Simulation summary

1. CaF2-type CoSi₂, Ga at the Co position (Ga_Co): RPBE (remark: not checked against measurements) diagonal component of the isotropic elastic dipole tensor, P_11 = P_22 = P_33 (positive for lattice expansion) 11.3 eV
2. Si:As (Fd-3m, [As] = 7.7×10²⁰ cm⁻³, 1.56% of Si sites), periodic neutral impurities, r2SCAN lattice of the undoped host, spin-orbit coupling neglected: LAK on r2SCAN geometries (remark: the same calculation in HSE06 missed its lab check) Drude effective mass of the dopant-free host with as many conduction electrons, modelled with rigid bands 0.375 mₑ, unscreened ħω_p (undoped host, rigid bands, same electron concentration) 1.69 eV